| Formula | Symmetry | System | Theory | Remark | Result | experimental value |
|---|---|---|---|---|---|---|
| Mg13Se7S6 | R-3m, no. 166 | - | r²SCAN | - | net magnetic moment μ 0.00 Bohr magnetons per atom | - |
| BeNa6O4 | P63mc, no. 186 | - | r²SCAN | - | volume per atom 11.6 A^3/atom | - |
| Ni3Zn2O8 | C2/m, no. 12 | - | r2SCAN+U | - | G 57 GPa; E-modulus 153 GPa | - |
| PtCs2Se16 | P-4b2, no. 117 | temperature: 300 | r2SCAN+rVV10 | - | κ_L,c(300 K) from DFT (r2SCAN) + phonon BTE 0.23 W/m·K | - |
| Al2ZnGeAs4 | I-42m, no. 121 | - | r²SCAN | - | G 44 GPa; E-modulus 110 GPa | - |
| (100) chalcopyrite SnMgP2 surface | - | - | r2SCAN+rVV10 | - | specific surface energy 0.97 J m-2 | - |
| (001) BiCuZr surface | P4/nmm, no. 129 | - | r2SCAN+rVV10 | - | work function φ 3.97 eV | - |
| Au3Sr8Si12 | Cmm2, no. 35 | - | r²SCAN | - | bulk modulus K 62 GPa | - |
| Mo7La7O30 | R-3, no. 148 | - | Boltzmann equation in r2SCAN+U | without scattering by spins | r2SCAN+U Boltzmann-transport phonon thermal conductivity anisotropy factor (highest/lowest direction) at T = 300 K 1.16; r2SCAN+U BTE phonon thermal conductivity κ_ph in the direction of poorest heat conduction at 300 K 1.98 W/m·K; mean phonon thermal conductivity κ_ph at 300 K calculated using r2SCAN with a Hubbard U correction 2.10 W/m·K | - |
| Sc4GaS3 | Pm-3m | (100) surface | r²SCAN | - | specific surface energy 0.76 J m-2 | - |
| WSb2O6 | Fmm2, no. 42 | - | r²SCAN | - | mass per unit volume 6.81 g/cc; E_hull (compound itself excluded from the hull) 17 meV atom⁻¹; E_coh per atom 5.16 eV/atom | WSb2O6 (tungstibite, P21212): density = 6.9 g/cm³ (single crystal) |
| Al2In2ZnHg3Cs4Te12 | C2, no. 5 | - | r²SCAN | - | lattice thermal conductivity along the most conductive direction at 300 K (BTE, r2SCAN) 0.29 W/m·K | - |